Formula & Space group & Case & Theory & Remark & Result & experiment \\
\hline
tetragonal KMgBN₂ & I4̄m2 & - & EV93 & - & computed Eg^dir 1.740 eV & - \\
orthorhombic P₂Te₅ & Fdd2 & - & HISS & - & computed Eg^dir 1.547 eV & - \\
Ba2Sr2P2O & I4/mmm & +2% biaxial strain in the (001) plane & HSE & - & computed Eg^dir 1.306 eV; E(ε) − E(0) 7.836 meV atom⁻¹; mean in-plane normal stress in the tension-positive convention 2.126 GPa & - \\
trigonal BaIrRhO₆ & P312 & uniaxial strain ∥ [0001]: +1%, transverse dimensions constant & HSE & doubtful & computed Eg^dir 0.729 eV & - \\
monoclinic BaSr₂CaSe₄ & P2/m & -3% strain applied along the [100] axis & DD-RSH-CAM & - & computed Eg^dir 3.467 eV & - \\
tetragonal Ca₃Ga₂O₆ & I4/mmm & under 3 GPa & HSE & - & computed Eg^dir 4.297 eV & - \\
monoclinic MgSbSe₂I & C2/m & -1.6% strain applied along the [100] axis & HSE & - & computed Eg^dir 1.885 eV & - \\
cubic Ba₂RhNbO₆ & Fm3̄m & - & GGA-PBEsol & - & computed Eg^dir 0.978 eV & - \\
CdZn2S2Se & P3m1 & - & HSE & - & computed Eg^dir 2.302 eV & - \\
Ba2SrSb2 & P-3m1 & on the lattice of Ba2SrBi2 & HSE & - & computed Eg^dir 0.984 eV & - \\
orthorhombic BeCdSSe & Pmm2 & - & GGA-PBEsol & - & computed Eg^dir 1.500 eV & - \\
Ba2MgCdZn2Se6 & C2/m & -0.8% biaxial strain in the (010) plane & DD-RSH-CAM & - & computed Eg^dir 3.247 eV & - \\
Al2SiTe & I-42d & - & DD-r²SCANH & - & computed Eg^dir 1.720 eV & - \\
triclinic Rb₂Na₂ZrS₃Se & P1 & - & GGA-PBEsol & - & computed Eg^dir 3.065 eV & - \\
rock salt cadmium(II) sulfide & Fm3̄m & uniaxial strain ∥ [110]: +1%, transverse dimensions constant & sX-LDA & - & computed Eg^dir 2.114 eV & unstrained CdS (P63mc): band gap 2.42 eV (bulk) \\
full-Heusler NbFe2Al & Fm-3m & -1% biaxial strain in the (110) plane & LC-ωPBE & - & computed Eg^dir 5.600 eV; E(ε) − E(0) 5.388 meV atom⁻¹; mean in-plane normal stress in the tension-positive convention -6.604 GPa & - \\
CsSnH & Ama2 & - & HSE & - & computed Eg^dir 1.131 eV & - \\
monoclinic BaSrBi₂S₅ & Cm & sheared by +2.4% between the [100] and [010] axes & TASK & - & computed Eg^dir 2.167 eV & - \\
monoclinic Al₂Se₅ & C2/m & - & DD-r²SCANH & - & computed Eg^dir 2.495 eV & - \\
orthorhombic aluminium tetraoxycarbide & Cmc2₁ & -1% strain applied along the [010] axis & DFT-LDA & - & computed Eg^dir 3.989 eV & - \\
8H-carborundum & P6₃mc & (0001) biaxial strain, ε = +1% & GLLB-SC & - & computed Eg^dir 4.088 eV & unstrained SiC (cubic, F-43m): smallest direct gap 6.0 eV (300 K) \\
tetragonal CuZn₂GaS₄ & I4̄ & - & GGA-PBEsol & - & computed Eg^dir 1.192 eV & - \\
cubic ZrZnCoAl & F4̄3m & - & HSE & - & computed Eg^dir 1.181 eV; orientationally averaged effective hole mass (harmonic average) 0.774 m₀; polycrystalline shear modulus in the Voigt-Reuss-Hill approximation 53.56 GPa; polycrystalline Young's modulus (Hill) 143.5 GPa; elastic stiffness c11 189.3 GPa; elastic stiffness c12 128.6 GPa & - \\
SiSe2 & P-3m1 & on the lattice of SiS2 & B3PW91 & - & computed Eg^dir 2.392 eV & - \\